| formula | space group | case | method | remark | result | experiment |
|---|---|---|---|---|---|---|
| Y2CuGe6 | Amm2 | +2% uniaxial strain along [010] | PET-OMat-S (machine-learned potential) | - | V/N 20.0 Å^3/atom | - |
| titanite-type CaSi2O5 | C2/c | - | HSE | doubtful | directional harmonic mean hole mass ⟨1/m_h*⟩⁻¹ 2.290 m_0 | - |
| LiY2RuO6 | P2_1/c | - | HSE | - | net magnetic moment μ 0.30 μB/atom | - |
| LaNiO2 | R-3m | on the lattice of GdNiO2 | GGA-PBEsol | - | mean nearest-neighbor separation 1.877 Å; average nearest-neighbor distance at the 6-coordinate La site 2.322 Å | - |
| AgReO4 | I41cd | - | MACE-MPA-0+D3(BJ) (machine-learned potential) | - | formation energy from the elements -1.42 eV/atom | AgReO4 (I41/a): formation enthalpy = -176 kcal/mol (298 K) |
| MgBi2O6 | P42/mnm | - | r2SCANh | - | calculated energy gap 0.81 eV | optical gap = 1.61 eV (diffuse reflectance) |
| fct CoPt | - | +4.5% biaxial strain in the (001) plane | MEAM (force field) | - | strain energy E_s 45.26 meV atom⁻¹; mean in-plane stress σ_∥ (positive = tensile) 11.81 GPa | - |
| Na2HgMnCl6 | R3 | - | rMS-RPBEl | - | net magnetic moment μ 0.50 μB/atom | - |
| Pd3Ta2S8 | P-3m1 | - | r2SCAN+SOC | - | calculated lowest direct bandgap 1.497 eV | - |
| monoclinic carbon tetrabromide | - | at 6 GPa | LDA | - | m_e* 1.55 m_0 | - |
| Co2BiSbO6 | R-3 | no spin | MS0 | - | density of electronic states g(E) within roughly 0.2 eV on either side of the Fermi level 0.481 states/eV per atom | - |
| GaN4 | C2/m | - | HSE | - | V/N 9.5 Å^3/atom | - |
| Ba2AgMg4Al3 | P-4m2 | - | BEEF-vdW | - | V/N 27.7 Å^3/atom | - |
| ScAsSb | P4/nmm | - | TM | doubtful | density of electronic states g(E) within roughly 0.2 eV on either side of the Fermi level 0.593 states/eV per atom | - |
| Ta4GaB | P4/mcc | - | PET-OMAD-S (machine-learned potential) | - | elastic stiffness constant C44 128.6 GPa; ν_VRH 0.259; longitudinal sound speed in the polycrystalline material 4.827 km/s; shear sound speed (polycrystalline) 2.755 km/s; Debye temperature derived from elastic moduli 370.0 K | - |
| RuCoNi2Al6 | P3m1 | - | r²SCAN | - | bulk modulus B_0 148 GPa | - |
| chalcopyrite cadmium silicon arsenide | - | +2% uniaxial strain along [001], other dimensions held | r²SCAN | - | m_e* 0.07 m_0 | - |
| BaWSe3 | Pm-3m | - | GGA-PBEsol | - | formation energy from the elements -0.77 eV/atom | - |
| Ti3Te | Pm-3n | - | r²SCAN | - | formation energy from the elements -0.39 eV/atom | - |
| CsAs4N3O6 | P6/mmm | - | mBJ | - | directional harmonic mean hole mass ⟨1/m_h*⟩⁻¹ 2.829 m_0 | - |
| MgZnSnO4 | Cm | - | WC | - | directional harmonic mean hole mass ⟨1/m_h*⟩⁻¹ 1.808 m_0 | - |
| Ga4Al2P3As3 | Pm | +3.6% uniaxial strain along [100], other dimensions held | r²SCAN | - | mean nearest-neighbor separation 2.411 Å; min. As–1NN distance 2.450 Å; longest As bond length in the first coordination shell 2.503 Å | - |
| Pd4AgAu2 | C2/m | - | PET-OMat-S (machine-learned potential) | - | V/N 16.3 Å^3/atom | - |
| Cr3Si-type Mo3Al | - | +1% uniaxial strain along [111] | EAM (force field) | - | strain energy E_s 1.163 meV atom⁻¹; uniaxial stress σ (positive in tension) 2.280 GPa | - |